Calculations on amorphous Mg0.7Ta0.3O1.45 on Ge with dielectric-dependent PBE0 (remark: a learned potential made the glass; this method failed its lab check) yield a calculated energy gap of the insulator of 6.243 eV. Calculations on MgO₂H₂(0001) [P3̄m1] on top of TiS₂(0001) [P3̄m1] with r2SCAN+rVV10 with HSE06 band edges yield a valence band lineup (film measured from the substrate) of -0.77 eV and a conduction band lineup (film measured from the substrate) of 5.16 eV.